First-principles data

According to MS2, Na2Cd3Se4 (P-43m, no. 215) (remark: doubtful: it includes the strain energy of another functional's geometry) has a formation enthalpy of -0.72 eV atom⁻¹.
According to DFT-PBEsol, SiGe3 (C2/m, no. 12) has a formation enthalpy of 0.01 eV atom⁻¹.
At the DFT-PBEsol level, Zn2SnGeO6 (R3, no. 146) shows a formation enthalpy of -1.62 eV atom⁻¹.
According to DFT-PBE, CaPbP (P-6m2, no. 187) has a formation enthalpy of -0.33 eV atom⁻¹.
According to DFT-PBE, DyFe9Ge4 (I4/mcm, no. 140) has a formation enthalpy of -0.19 eV atom⁻¹.
At the DFT (LDA) level, L10 MnPd (P4/mmm, no. 123) (remark: not the ground state) shows a formation enthalpy of 0.07 eV atom⁻¹.
According to DFT-PBE, Cu4As2S (P4/mmm, no. 123) has a formation enthalpy of 0.22 eV atom⁻¹.
At the DFT-PBEsol level, InGa3Sb4 (I-42m, no. 121) (I-42m order) shows a formation enthalpy of -0.10 eV atom⁻¹.
According to DFT-PBE, La2FeAlO6 (P4/mmm) (remark: doubtful: it includes the strain energy of another functional's geometry) has a formation enthalpy of -2.87 eV atom⁻¹.
At the PET-OMat-S (machine-learned potential) level, TiMoRu2N2 (P4mm, no. 99) shows a formation enthalpy of 0.12 eV atom⁻¹.
According to PBE+D3(BJ), ZrSnS4 (P2/m, no. 10) has a formation enthalpy of -1.04 eV atom⁻¹.
At the PET-OMat-S (machine-learned potential) level, Ti4S5TeSe2 (Cm, no. 8) shows a formation enthalpy of -1.15 eV atom⁻¹.